Crystal & Case & Theory & Remark & Highest stable charge q [e] & Lowest value of q among the stable charge states [e] \\
\hline
w-indium(III) nitride & Pd interstitial (Pdᵢ) & r2SCAN with HSE06 band edges & a lower state may be missing; a further charge may be stable; this method missed its lab check & 2 & 0.00 \\